DFT results

Within HSE06, NaO2Br [C2/c, #15] (same cell size and shape as NaO2Cl) is found to have a calculated bandgap of 3.06 eV.
Within LDA, Rb2K2AuBr2Cl [P2/m, #10] is found to have a calculated smallest direct gap of 3.167 eV.
Within HSE06+D3(BJ), AuGaSeTe [R3m, #160] (remark: doubtful: it relaxed to a cell whose proportions differ from the given one's by over 8%) is found to have a mean atomic volume of 23.7 Å^3/atom.
Within r²SCAN+SOC, TaNbNi2Si2 [Pmn21] (at 4 GPa) is found to have a N(E) within ~0.4 eV of E_F of 0.555 states/eV per atom.
La3Cu [Pnma, #62] was studied in PBEsol, where its mean atomic volume equals 29.3 Å^3/atom.
Sn6SiGe3 [Imm2] was studied in LDA, where its calculated bandgap equals 0.00 eV.
Within HSE06+D3, C4H8N2O2Se [P-1] (+0.5% biaxial strain in the (010) plane) is found to have a distance from Se to its farthest first-shell neighbor of 1.931 Å and a strain component in the direction normal to (010) of -0.208 %.
Within HSE06+D3, FeN3O3Br [P63mc] (at 2 GPa) is found to have a calculated smallest direct gap of 2.393 eV.
Zn3CdGa2N2O4 [P1, #1] (uniaxially strained by -0.75% along [100]) was studied in r2SCAN, where its mean atomic volume equals 12.4 Å^3/atom.
GaAlBAs2P [P1, #1] was studied in HSE06, where its mean atomic volume equals 18.7 Å^3/atom.
Within HSE06, W3Au [Pm-3n] (-1.6% uniaxial strain along [111]) is found to have a σ_uniaxial (tensile > 0) of 1.114 GPa.
Within WC, KNbO3 [Pm-3m, #221] (at 12 GPa) is found to have a calculated bandgap of 1.64 eV.
SrPb2SnTe3S [Pm, #6] (ε = +2% along [100], all other strain components zero) was studied in r2SCAN (remark: doubtful), where its directionally averaged hole effective mass (harmonic mean) equals 0.167 m₀.
Mg3ZnSTe3 [R3m, #160] was studied in TASK, where its calculated bandgap equals 3.18 eV.
SrMg4Ag5 [P4/mmm, #123] was studied in N12, where its formation enthalpy equals -0.11 eV atom⁻¹.
Within HSE06, Sn2Si7C [R3m] (remark: doubtful: it includes the strain energy of another functional's geometry) is found to have a formation enthalpy of 0.25 eV atom⁻¹.
Co3Ni [Pm-3m, #221] (at 8 GPa) was studied in MEAM (force field), where its enthalpy with the P-6m2 phase taken as zero equals -6.10 meV per atom.
Within HSE06+D3, Hf2TiS4Se2 [Cm] (+1% biaxial strain in the (001) plane) is found to have a distance from Ti to its farthest first-shell neighbor of 2.538 Å and a strain component in the direction normal to (001) of -0.391 %.
Zr3Nb2Se10 [C2/m, #12] was studied in TASK, where its N(E) within ~0.4 eV of E_F equals 0.304 states/eV per atom.
CdGa2AsPO7 [R3, #146] was studied in TM (remark: doubtful), where its directionally averaged hole effective mass (harmonic mean) equals 6.257 m₀.
ordered Hf0.5Ti0.5S2 [C2/m, #12] was studied in BEEF-vdW, where its m_e* equals 0.62 m₀.
Within PBEsol+DMFT, NiCo2Sn2 [Pmma, #51] is found to have a largest long-lived d-shell local moment in the paramagnetic state of 0.291 μ_B, a largest unscreened (instantaneous) d-shell local moment of 1.396 μ_B and a quasiparticle mass enhancement of 1.548.
Within LDA, TiMnIrPt [Pmmm, #47] is found to have a formation enthalpy of -0.60 eV atom⁻¹.
Within LDA, C6H8N2O3 [C2/c, #15] is found to have a calculated bandgap of 3.04 eV.